r2SCAN meta-GGA gives Ni2Rh6Pd (C2/m) a magnetisation of 0.50 T and a spin polarisation at Fermi level of 12 %.